{"compound": "pyrite-type RhSe2", "space_group": "Pa-3", "experiment": "a = 6.002 Å (pyrite, 66.7 at.% Se, X-ray powder diffraction)", "method": "r2SCAN meta-GGA", "lattice constant a [Å]": 6.050}
{"compound": "amorphous SiO2 film surface with an areal OH density of 4.1/nm²", "system": "bis(cyclopentadienyl)dihydridomolybdenum adsorbed on a full inhibitor layer of (dimethylamino)trimethylsilane (bound by SiMe3(NMe2) + H* → SiC3H9* + C2H7N; 2.8 per nm²), less one molecule per cell,, lateral cell area: 1.45 nm²", "method": "transition-state theory on r2SCAN+rVV10", "remark": "not checked against measurements; one patch of a glass that a learned potential made; the slab has a lower form; with estimated vibrations", "Arrhenius activation energy of molecular desorption (250 °C) [eV]": 0.59, "log10 of the prefactor of molecular desorption in s⁻¹ (250 °C)": 17.0, "log10 of the rate constant of molecular desorption in s⁻¹ (150 °C)": 9.9, "log10 of the rate constant of molecular desorption in s⁻¹ (250 °C)": 11.3, "log10 of the rate constant of molecular desorption in s⁻¹ (350 °C)": 12.2}
{"compound": "vacancy-compensated N-doped Hf0.5Zr0.5O2 (monoclinic, P21/c) with 9.38% N on anion sites and 4.69% vacancies on O sites", "system": "relaxed lattice parameters and positions (zero stress), one Hf16Zr16O55N6 SQS, no configurational averaging", "method": "r2SCAN+rVV10", "remark": "not checked against measurements", "mean optical permittivity": 4.95}
{"compound": "diamond cubic Si", "space_group": "Fd-3m", "system": "Al on Si's site next to interstitial C, charge 0, spin 1/2, about C2v symmetry, nucleus: Si with 3 Si at 2.33 to 2.34 Å and 1 Al at 2.35 Å, 3.51 Å from the atom with the most spin, mean of 2 alike", "method": "PBEsol on HSE06 geometries", "net spin on the atom (in its Voronoi cell) [electrons]": 0.030}
{"compound": "the gas-phase reaction B(OEt)3 + H2S → B(OEt)2(SH) + EtOH", "method": "PBE0-D3(BJ)", "magnitude of the transition state's imaginary frequency [cm-1]": 767, "S-H distance in the transition state (breaking bond) [Å]": 1.729, "B-O distance in the transition state (breaking bond) [Å]": 1.519, "O-H distance in the transition state (forming bond) [Å]": 1.132, "B-S distance in the transition state (forming bond) [Å]": 2.384}
{"compound": "Mg,O-codoped wurtzite AlN with 8.33% of the cation sites occupied by Mg and 8.33% of the anion sites by O", "system": "relaxed lattice parameters and positions (zero stress), one Al44Mg4N44O4 SQS, no configurational averaging", "method": "DFT (PBEsol)", "static permittivity perpendicular to c (at fixed strain)": 8.15, "static permittivity along c (at fixed strain)": 9.92}
{"compound": "amorphous InGaZnO_x (In/Ga/Zn molar ratio 2/1/1)", "system": "In atom (bonded to 5 O; 2.84 Å from the defect) at interstitial H (charge -1; as a hydroxyl; nearest metals Zn at 2.5 Å, Zn at 2.6 Å, Ga at 2.7 Å, In at 2.8 Å and Ga at 3.0 Å)", "method": "r2SCAN meta-GGA", "remark": "not checked against measurements; a learned potential made the glass; the structure isn't a minimum in HSE06; metals trap two of the electrons, and in HSE06 such forms are almost never as stable as charge +1; includes a lasting rearrangement of the glass; without the cell's charged background, about 0.2 eV higher per unit of positive charge; with the core hole its sign may differ", "initial-state In 1s binding-energy shift (relative to its element's mean in the defect-free film) [eV]": 0.08, "initial-state In 1s binding-energy shift (relative to the same atom without the defect) [eV]": 0.21}
{"compound": "gaseous MoO3", "system": "name: molybdenum trioxide", "method": "ωB97M-V//ωB97X-D3(BJ)", "change in the cation's energy on relaxing from the neutral's geometry [eV]": -0.50, "change in the anion's energy on relaxing from the neutral's geometry [eV]": -0.21}